Calculated properties

One CH4 molecule in a-Si:H supercell of composition H12Si108 (hydrogen atomic fraction 10%) (at one cell's bottleneck, in a ring of 16 Si atoms, centred 1.46 Å from the nearest atom of the undisturbed glass, closest contact H to H 1.82 Å, at the transition state) was studied in r2SCAN+rVV10 (remark: a learned potential made the glass), where its harmonic vibrational frequency of the guest's 7th highest mode with the glass atoms frozen equals 1330 cm^-1, its harmonic vibrational frequency of the guest's 8th highest mode with the glass atoms frozen equals 1310 cm^-1, its harmonic vibrational frequency of the guest's 9th highest mode with the glass atoms frozen equals 1300 cm^-1, its harmonic vibrational frequency of the guest's 10th highest mode with the glass atoms frozen equals 600 cm^-1, its harmonic vibrational frequency of the guest's 11th highest mode with the glass atoms frozen equals 430 cm^-1 and its harmonic vibrational frequency of the guest's 12th highest mode with the glass atoms frozen equals 360 cm^-1.
Bis(2,4-dimethylpentadienyl)ruthenium adsorbed on Cu2O(100) with 5.6 bridging OH per nm² (a model of copper's native oxide) (1.43 nm² cell) was studied in transition-state theory on optB88-vdW//r2SCAN+rVV10 (remark: not checked against measurements), where its Arrhenius activation energy for molecular desorption (250 °C) equals 0.90 eV, its log10 of the first-order rate constant for molecular desorption in s⁻¹ at 150 °C equals 7.1, its log10 of the first-order rate constant for molecular desorption in s⁻¹ at 250 °C equals 9.1, its log10 of the first-order rate constant for molecular desorption in s⁻¹ at 350 °C equals 10.5 and its log10 of the first-order rate constant for molecular desorption in s⁻¹ at 450 °C equals 11.5.
Within scalar-relativistic CCSD(T), an isolated pair of neutral B and Mg atoms (lowest electronic state found, relative to the separate atoms) (remark: not checked against measurements) is found to have an interatomic potential energy U(r) at r = 0.7 Å of 70.26 eV, an interatomic potential energy U(r) at r = 0.8 Å of 46.20 eV, an interatomic potential energy U(r) at r = 0.9 Å of 32.13 eV, an interatomic potential energy U(r) at r = 1 Å of 23.23 eV, an interatomic potential energy U(r) at r = 1.1 Å of 17.06 eV and an interatomic potential energy U(r) at r = 1.2 Å of 12.44 eV.
An F atom (bonded to Si; one of 2 alike) of intact adsorbed SiF4 on clean α-Al2O3(0001) surface (surface concentration Γ = 0.73 nm⁻²) was studied in r2SCAN ΔSCF on r2SCAN+rVV10 geometries (remark: its lab check passed, but had no case like this; partly dissociated, with a bond stretched by over 18%; a bond of the surface opens), where its F 1s BE (vs. E_vac of the adsorbate-free surface, one-point calibration to experiment) equals 692.24 eV.
Within PBEsol (partly with r2SCAN force constants) + T-matrix and Boltzmann transport, In_B in zincblende BN (charge q = 0, n_def = 1×10²⁰ cm⁻³) (remark: the same calculation in r2SCAN missed its lab check; from a small supercell, whose images affect the defect strongly) is found to have a κL (300 K, boundary MFP 20 nm) of 57.3 W m⁻¹ K⁻¹, a κL (300 K, boundary MFP 100 nm) of 138 W m⁻¹ K⁻¹ and a κL (300 K, boundary MFP 1000 nm) of 226 W m⁻¹ K⁻¹.
Within RPBE, Ru2Al3 (I4/mmm, no. 139) (remark: not checked against measurements) is found to have a (ρ₀λ)_a, constant mean free path of 14.1 ×10⁻¹⁶ Ω m², a (ρ₀λ)_c, constant mean free path of 32.3 ×10⁻¹⁶ Ω m² and a ρλ averaged over directions at constant λ of 17.3 ×10⁻¹⁶ Ω m².
Within CCSD(T)//ωB97X-D3(BJ), the gas-phase DEA channel SiH3(NCO) + e⁻ → SiH3⁻ + NCO (remark: not checked against measurements) is found to have a reaction threshold energy from thermochemistry at 0 K of 3.59 eV.
Within ωB97M(2)//PBE0-D3(BJ), the gas-phase reaction SiI4 + H2O → SiI3(OH) + HI is found to have a reaction enthalpy ΔHr at T = 298 K of -22.2 kJ/mol.
wurtzite AlN ((0001) film at -1% biaxial strain) was studied in r2SCAN+rVV10 (remark: not checked against measurements), where its longitudinal bulk acoustic wave velocity along the c axis, open circuit equals 11.45 km s⁻¹.
the reaction CH2NCH* → CH2N* + CH* on Mo/Si-terminated tetragonal MoSi2(110) was studied in optB88-vdW//rev-vdW-DF2 (remark: the same calculation in rev-vdW-DF2 missed its lab check), where its forward activation barrier from the adsorbed reactant equals 0.90 eV.
Within one-shot HSE06 on r2SCAN+rVV10 orbitals and geometries, a substrate-free TiO2 film (tetragonal rutile, P42/mnm) with (101) orientation and 10 layers of cations (nothing adsorbed on either face) (remark: not checked against measurements; these methods wrongly put other TiO2 phases below rutile) is found to have a relative energy E_rel (bulk P42/mnm rutile = 0) of 173.5 meV per cation.
Within HSE06 on r2SCAN geometries, an In atom (bonded to 5 O and 1 H; to 5 O without the defect; 2.09 Å from the defect) at an O vacancy holding one H (charge +1; as H on metal; the missing O was bonded to 4 In; nearest metals In at 2.1 Å, In at 2.2 Å, In at 2.3 Å, In at 3.0 Å and Ga at 3.3 Å) in amorphous In-Ga-O with In:Ga = 3:1 (remark: such values missed their lab check, which had only other elements; a learned potential made the glass) is found to have a ¹¹⁵In C_Q of 106 MHz.
Within r2SCAN on r2SCAN+rVV10 geometries, a surface Ru atom (bonded to 9 Ru, and to C of the adsorbate; level with the adsorbate-free surface's top heavy atom; one of 3 alike) beside intact adsorbed aniline on clean Ru(0001) (surface concentration Γ = 0.99 nm⁻²) is found to have a Ru Bader charge (ground state) of 0.08 e and a Bader charge on Ru in the core-hole state, including the charge of the hole of -0.21 e.
Within r2SCAN+rVV10 with HSE06 band edges, S on Se's site in As2Se3 (C2/m) (on the 4i site with 3 As neighbours at a mean 2.64 Å) (remark: a charge may not be stable; this method missed its lab check) is found to have a transition level ε(0/-2) measured from the VBM of 0.88 eV and a transition level ε(0/-2) measured down from the CBM of 0.19 eV.
The removal of one surface atom as SiF4(g) on 4H-SiC(0001), with one H on each top Si atom, after replacing 9.2 H per nm² by F (0.98 nm² surface cell) was studied in HSE06//r2SCAN+rVV10 (remark: not checked against measurements; a rebuilt layer, which a real surface needn't reach; an upper bound; on the hexagonally stacked one of this polytype's two terraces), where its removal energy of the most easily removed site found, with surface species providing any ligands equals 8.60 eV.
Within HSE06 (partly with r2SCAN force constants) + T-matrix, Sb_As in cubic BAs (neutral charge state) (remark: not checked against measurements) is found to have a phonon frequency at the scattering resonance of 4.1 THz.